Within r2SCAN+rVV10, the ligand transfer F* + SiH4 → H* + SiH3F, which hands H to a top Hf atom (originally bonded to 5 F and 3 O) on F-covered monoclinic HfO2(-111), 18.3 F atoms/nm² (1.31 nm² slab cell) (remark: not checked against measurements; the starting site has a lower form; the surface is metastable, as it has a lower form) is found to have an E_ads of the reactant prior to reaction (more negative = stronger binding) of -0.28 eV, an energy of the adsorbed products relative to the separated reactants, before desorption of 0.73 eV and a net reaction energy including product desorption, relative to the separated reactants, for the lowest-energy surface form found of 0.75 eV.

Within GGA-PBEsol, the band of the O-H stretch of weakly hydrogen-bonded OH bonded to Si (one mode per cell) at the reacting site after the step O-H* + O-MoOCl3* → (O)2MoOCl2* + HCl (earlier: MoOCl4 binds at O-H and loses Cl as HCl) on amorphous SiO2 with 4.1 OH/nm² (1.5 nm² per periodic cell) (remark: not checked against measurements; one small patch, and a learned potential made the glass; another conformer than in r2SCAN+rVV10; the product may have lower forms; rough, from few k-points) is found to have an IR intensity per cell summed over both in-plane directions of 470 km/mol.